With WC, we obtain for a neutral O vacancy (site 1 of 3) in lithium iron aluminum oxide (Li₂FeAlO₄) in Pmn2₁ (32-atom cell, from the pure elements) (remark: doubtful: it includes the strain energy of another functional's geometry) a formation energy of 4.78 eV.
Calculations on a neutral Zr vacancy in zirconium nitride (Zr₃N) in R3̄c (32-atom cell, N-rich) with DFT (PBEsol) yield a formation energy of 2.37 eV.
Calculations on the Zr-Ru-In compound Zr₆RuIn₂ in P6̄2m with r²SCAN-L yield a volume of 22.0 Å³/atom.
With r2SCAN meta-GGA, we obtain for the (010) surface of TiNbMoCo in Imm2 (4.3 Å film) a surface energy of 2.12 J/m2.
With r2SCAN meta-GGA, we obtain for the (100) surface of CdHg4Te5 in Imm2 (9.2 Å film) a mean distance to the nearest neighbour of 2.772 Å, a distance between the film's outermost nuclei of 7.553 Å and a shortest distance between two atoms of 2.760 Å.
Calculations on hafnium aluminum gallium nitride (Hf₈AlGa₃N₄) in R3̄m with r2SCAN meta-GGA yield a volume of 15.4 Å³/atom.
With LAK, we obtain for the (110) surface of InAlBi2 in I-42d (9.3 Å film) (remark: doubtful: it includes the strain energy of another functional's geometry) a surface energy of 0.36 J/m2.
Calculations on oP10-CrB₄(001) surface (7.1 Å film) with r²SCAN+rVV10 yield a density of states within about 0.2 eV of the Fermi level of 0.254 states/eV per atom, a spin polarisation near the Fermi level of -33.63 % and a largest spin moment on one atom of 1.300 μB.
Calculations on C substituting for N (site 2 of 3) in Ga₆Al₂N₃As₅ in P1 (1 in 6) with HSE06 hybrid DFT (remark: doubtful: it includes the strain energy of another functional's geometry) yield a substitution energy of 1.97 eV.
With PET-OMat-S (machine-learned potential), we obtain for lutetium scandium germanide (Lu₃ScGe₄) in Cm a volume of 21.0 Å³/atom.
With r2SCAN meta-GGA, we obtain for rubidium potassium niobium oxide (Rb₂KNbO₄) in I4̄2m a lattice constant a of 5.697 Å and a lattice constant c of 11.57 Å.
With DFT (PBEsol), we obtain for the La-In-Sn compound La₃InSn₃ in C2/m a lowest optical phonon at the zone centre (negative if imaginary) of 28.30 cm⁻¹.
With HSE06 hybrid DFT, we obtain for FeNi2InC in P4/mmm (remark: not the ground state) a density of states within about 0.4 eV of the Fermi level of 0.284 states/eV per atom, a spin polarisation near the Fermi level of 10.95 % and a largest spin moment on one atom of 2.644 μB.
With DFT (PBEsol), we obtain for the (100) surface plane of Fe-Rh-Co compound FeRhCo₂ in I4̄m2 (5.4 Å film) a net magnetic moment of 1.85 μB/atom.
With HSE06 hybrid DFT, we obtain for the (010) surface plane of strontium palladium arsenide (Sr₃Pd₂As₃) in Cmcm (11.2 Å film) a density of states within about 0.2 eV of the Fermi level of 0.403 states/eV per atom.
Calculations on the (010) surface of Hf2NiSi2 in C2/m (7.7 Å film) with vdW-DF3-opt2 yield a density of states within about 0.2 eV of the Fermi level of 0.731 states/eV per atom.
With r2SCAN meta-GGA, we obtain for a neutral Sn vacancy (site 2 of 2) in a sheet of SnGeSe₂ (32-atom cell) (remark: doubtful) a work function of 4.84 eV.
With r2SCAN meta-GGA, we obtain for the (110) surface plane of calcium bismuth arsenide (Ca₂BiAs) in P4/mmm (5.0 Å film) (remark: doubtful) a density of states within about 0.2 eV of the Fermi level of 0.329 states/eV per atom.
Calculations on scandium indium gallium nitride (ScIn₂Ga₃N₆) in P3m1 with DD-RSH-CAM yield a calculated widest gap near the Fermi level of 1.855 eV and a calculated gap between filled and empty levels of 1.855 eV.
With DFT-LDA, we obtain for the (112̄0) surface plane of rubidium gadolinium oxide (RbGdO₂) in R3̄m (5.3 Å film) (remark: doubtful: it includes the strain energy of another functional's geometry) a surface energy of 1.22 J/m2.
Calculations on As substituting for S (site 2 of 6) in AgP₂BiS₆ in P1̄ (1 in 24) with DFT (PBEsol) yield a substitution energy of 1.51 eV.
Calculations on WSTe in R3m with evGW0@r²SCAN yield a calculated smallest direct gap of 2.159 eV.
Calculations on In₃P₂As(100) surface in C2 (6.3 Å film) with HSE06 hybrid DFT yield a calculated smallest direct gap of 1.241 eV.
Calculations on Ti₂MoCoIr₂Si₃ in Amm2 with TM yield a density of states within about 0.4 eV of the Fermi level of 0.717 states/eV per atom.
With vdW-DF2, we obtain for a neutral Mg vacancy in Mg2Sc2Cu in I4/mmm (25-atom cell, from the pure elements) (remark: doubtful: it includes the strain energy of another functional's geometry) a formation energy of 1.15 eV.
With r²SCAN+rVV10, we obtain for a neutral O vacancy (site 2 of 2) in strontium calcium chromium oxide (SrCaCr₂O₈) in I4̄m2 (36-atom cell) (remark: doubtful) a calculated widest gap near the Fermi level of 1.148 eV.
With BEEF-vdW, we obtain for Li substituting for Hg (site 2 of 3) in cadmium mercury telluride (CdHg₃Te₄) in R3m (1 in 12) (remark: doubtful: it includes the strain energy of another functional's geometry) a substitution energy of -1.08 eV.
Calculations on ZrSe2I2 in P-1 with PET-OMat-S+D3(BJ) (machine-learned potential) yield a shear modulus (Hill average) of 12.33 GPa, a Young's modulus (Hill average) of 30.66 GPa and a Poisson's ratio (Hill average) of 0.243.
With DFT (PBEsol), we obtain for a neutral S vacancy in Sc₄SeS₃ in Pm3̄m (32-atom cell, from the pure elements) (remark: doubtful) a formation energy of 3.79 eV.
With DFT (PBEsol), we obtain for Ca4CuAg3Co2O4S4 in C222 (remark: doubtful: the cell and its end members may not have kept one structure) an energy of mixing from Ca2Cu2CoO2S2 and Ca2Ag2CoO2S2 in the I4/mmm structure of 15.57 meV/atom.
Calculations on Te substituting for S in AgHgSBr in Pmma (1 in 8) with PET-OMAD-S (machine-learned potential) yield a substitution energy of 0.32 eV.
Calculations on cadmium tin telluride (Cd₃SnTe₄) in Pm3̄m with r2SCAN meta-GGA yield a formation energy of -0.37 eV/atom.